DFT results

Crystal, Space group, Functional, E_form [eV per atom]
K3PbPu3Se8, R-3m, r2SCAN+rVV10, -1.53
Pd5Ag, Pmmn, r2SCAN, -0.01